Formula & Space group & Case & Functional & Remark & Result \\
\hline
hexagonal zirconium boride (ZrB₂) & #191 & Fe replacing B, chemical potentials bounded by the elemental phases or spontaneous vacancy formation, competing compounds not considered & RPBE on r2SCAN geometries & not checked against measurements; may not be converged with the cell's size & heat of solution of bulk iron at the Zr-rich limit 2.45 eV; heat of solution of bulk iron at the B-rich limit 3.95 eV \\
tetragonal rutile stannic oxide & - & Sc replacing Sn, charge 0, spin 1/2, about Cs symmetry, nucleus: Sn with 6 O at 2.06 to 2.08 Å, 4.8 Å from the atom with the most spin, mean of 2 alike & HSE06 & - & atomic spin population (Voronoi partitioning) 0.000 electrons \\
MgO & Fm-3m & Zr on Mg's site, charge +1, spin 1/2, about D4h symmetry, nucleus: O with 6 Mg at 2.07 to 2.11 Å, 4.71 Å from the atom with the most spin, mean of 8 alike & PBEsol on HSE06 geometries & - & ¹⁷O hyperfine coupling (Axx + Ayy + Azz)/3 -1.61 MHz; uniaxial hyperfine constant b of the oxygen-17 nucleus (A∥ = a + 2b) -0.23 MHz; ¹⁷O CQ 0.15 MHz; atomic spin population (Voronoi partitioning) 0.001 electrons \\
amorphous GeSe with one added Ag atom & - & averaged over the lowest-energy site in each cell & r2SCAN+rVV10 on r2SCAN geometries & not checked against measurements; a learned potential made the glass; a charge between them is left out, as it didn't stay on the guest & ε(+1/−1) − Ev 0.44 eV \\
transition structure for formation of GeBrCl₃ and BBr₂Cl via gas-phase ligand exchange of GeCl₄ with BBr₃ & - & S = 0 pathway & ωB97X-D3(BJ) & - & modulus of the imaginary frequency ω‡ 72 cm^-1; Hirshfeld fragment charge (first reactant) 0.12 e \\
TiN(111) capped by a complete NH layer occupying the next N layer's sites & - & reaction N-TiCl3* + NH → N-TiCl2(NH)* + Cl (ligand's substitution by a radical; following N-H* + TiCl4 → N-TiCl3* + HCl; the grafted Ti is bonded to one N and two NH of the surface), 0.93 nm² surface cell & r2SCAN+rVV10 & not checked against measurements & reaction energy from separated reactants to separated products -0.18 eV \\
4H-carborundum & #186 & pair made of B replacing C and S replacing C, 4H polytype, charge 0, spin 1/2, on the hexagonal site of C and the quasi-cubic site of C, about C1 symmetry, nucleus: C with 4 Si at 1.84 to 1.89 Å, 1.84 Å from the atom with the most spin & r2SCAN on HSE06 geometries & probably depends on the cell's size & atomic spin population (Voronoi partitioning) 0.027 electrons \\
inward diffusion of H at the Al-terminated NiAl(100) surface & - & the most weakly bound atom of an adsorbed layer of 10.6 H atoms/nm² (7 per cell), with the others left on the surface, from its most stable site on the surface to that up to 2.15 Å deep & RPBE on rescaled rev-vdW-DF2 geometries & not checked against measurements & overall energy barrier without zero-point correction 0.67 eV \\